Calculated properties

Task: estimate the r2SCAN shifted to the HSE06 gap result for Tl2Ga2Sb2O7 (space group P-3m1, no. 164).
Answer: ordinary refractive index at 589 nm 2.06 and nc(589 nm) 2.03

Q: What does r2SCAN shifted to the HSE06 gap give for K2BaTa2O7 (space group I4/mmm)?
A: The ordinary refractive index at 589 nm is 1.99 and the nc(589 nm) is 2.04.

Task: estimate the r2SCAN shifted to the HSE06 gap result for barium dititanate (space group Pnma, no. 62).
Answer: a-axis refractive index at 589 nm 2.15, n (E ∥ b, λ = 589 nm) 2.05 and nc(589 nm) 2.07

Q: What does r2SCAN shifted to the HSE06 gap give for FrLa(SeO4)2 (space group P-3, no. 147)?
A: The ordinary refractive index at 589 nm is 1.62 and the nc(589 nm) is 1.65.

Q: What does r2SCAN+rVV10 shifted to the HSE06 gap give for C16H14Cl2Cu2N2O2 (space group P21/c, no. 14)?
A: The n (E ∥ b, λ = 589 nm) is 1.84, the principal refractive index at 589 nm (axis inclined 27° to c) is 1.96 and the index of refraction at 46° to the a-axis for a wavelength of 589 nm is 2.09.

Q: What does r2SCAN+rVV10 shifted to the HSE06 gap give for Cu(C4H4N2)(SCN) (space group P21, no. 4)?
A: The refractive index n for 589 nm light polarised nearly normal to the b–c plane is 1.78, the principal refractive index at 589 nm (axis inclined 7° to c) is 2.07 and the n (E ∥ b, λ = 589 nm) is 2.39.

Task: estimate the r2SCAN+rVV10 shifted to the HSE06 gap result for C14H15ClO2 (space group P21, no. 4).
Answer: n (E ∥ b, λ = 589 nm) 1.63, index of refraction at 16° to the a-axis for a wavelength of 589 nm 1.73 and principal refractive index at 589 nm (axis inclined 22° to c) 1.84

Task: estimate the r2SCAN+rVV10 shifted to the HSE06 gap result for PtSBr2 (space group P-1, no. 2).
Answer: index of refraction at 28° to the a-axis for a wavelength of 589 nm 2.51, refractive index at 589 nm for light polarized at 8° to b 2.90 and principal refractive index at 589 nm (axis inclined 39° to c) 3.33

Task: estimate the r2SCAN shifted to the HSE06 gap result for Ba3GeO4 (space group Pmn21, no. 31).
Answer: a-axis refractive index at 589 nm 2.21, n (E ∥ b, λ = 589 nm) 2.02 and nc(589 nm) 2.02

Q: What does r2SCAN shifted to the HSE06 gap give for DyPtF7 (space group P21/c)?
A: The n (E ∥ b, λ = 589 nm) is 1.64, the index of refraction at 589 nm almost perpendicular to the ab-plane is 1.64 and the index of refraction at 8° to the a-axis for a wavelength of 589 nm is 1.65.

Q: What does r2SCAN+rVV10 shifted to the HSE06 gap give for CuSn2TeS3 (space group R-3m, no. 166)?
A: The ordinary refractive index at 589 nm is 3.35 and the nc(589 nm) is 3.50.

Q: What does r2SCAN+rVV10 shifted to the HSE06 gap give for Tl2CaSnCl6 (space group R3)?
A: The ordinary refractive index at 589 nm is 2.03 and the nc(589 nm) is 1.98.

Q: What does r2SCAN+rVV10 shifted to the HSE06 gap give for C4H10Cl4MoO2 (space group Cc, no. 9)?
A: The n (E ∥ b, λ = 589 nm) is 1.71, the index of refraction at 27° to the a-axis for a wavelength of 589 nm is 1.75 and the principal refractive index at 589 nm (axis inclined 26° to c) is 1.76.

Q: What does r2SCAN+U shifted to the HSE06 gap give for NaLi2Co(CO3)(PO4) (space group P21)?
A: The n (E ∥ b, λ = 589 nm) is 1.59, the index of refraction at 28° to the a-axis for a wavelength of 589 nm is 1.64 and the principal refractive index at 589 nm (axis inclined 22° to c) is 1.67.

Task: estimate the r2SCAN+U shifted to the HSE06 gap result for NaGd2WO6 (space group C2/m, no. 12).
Answer: refractive index n for 589 nm light polarised nearly perpendicular to (010) 2.20, principal refractive index at 589 nm (axis inclined 5° to c) 2.22 and refractive index n for 589 nm light polarised nearly normal to the b–c plane 2.31

Q: What does r2SCAN+rVV10 shifted to the HSE06 gap give for C6H4BrNO (space group P21/c)?
A: The principal refractive index at 589 nm (axis inclined 3° to c) is 1.57, the n (E ∥ b, λ = 589 nm) is 1.89 and the refractive index n for 589 nm light polarised nearly normal to the b–c plane is 2.11.

Task: estimate the r2SCAN shifted to the HSE06 gap result for Pb2In2Si2O9 (space group Pna21, no. 33).
Answer: a-axis refractive index at 589 nm 1.98, n (E ∥ b, λ = 589 nm) 1.97 and nc(589 nm) 1.95

Task: estimate the r2SCAN+rVV10 shifted to the HSE06 gap result for RbKPdSe2 (space group Imm2, no. 44).
Answer: a-axis refractive index at 589 nm 3.24, n (E ∥ b, λ = 589 nm) 2.71 and nc(589 nm) 2.07

Task: estimate the r2SCAN+rVV10 shifted to the HSE06 gap result for C13H12F3IN2 (space group P-1, no. 2).
Answer: refractive index at 589 nm for light polarized at 29° to b 1.63, principal refractive index at 589 nm (axis inclined 52° to c) 1.78 and index of refraction at 31° to the a-axis for a wavelength of 589 nm 2.07

Task: estimate the r2SCAN+rVV10 shifted to the HSE06 gap result for Tl3P11 (space group Cm, no. 8).
Answer: index of refraction at 589 nm almost perpendicular to the ab-plane 3.49, n (E ∥ b, λ = 589 nm) 4.03 and index of refraction at 4° to the a-axis for a wavelength of 589 nm 4.19

Q: What does r2SCAN shifted to the HSE06 gap + SOC give for LaBi3Se6 (space group P21/m, no. 11)?
A: The n (E ∥ b, λ = 589 nm) is 4.15, the index of refraction at 52° to the a-axis for a wavelength of 589 nm is 4.29 and the principal refractive index at 589 nm (axis inclined 33° to c) is 4.60.

Task: estimate the r2SCAN shifted to the HSE06 gap result for Y3ONTe2 (space group Pnma, no. 62).
Answer: a-axis refractive index at 589 nm 2.90, n (E ∥ b, λ = 589 nm) 3.53 and nc(589 nm) 2.85

Q: What does r2SCAN+rVV10 shifted to the HSE06 gap give for Bi6SiTe10 (space group R-3m, no. 166)?
A: The ordinary refractive index at 589 nm is 6.45 and the nc(589 nm) is 6.05.

Q: What does r2SCAN+rVV10 shifted to the HSE06 gap give for Rb2Dy2US6 (space group C2/m, no. 12)?
A: The index of refraction at 589 nm for light polarized perpendicular to the ab-plane is 2.01, the index of refraction at 6° to the a-axis for a wavelength of 589 nm is 2.18 and the refractive index n for 589 nm light polarised nearly perpendicular to (010) is 2.18.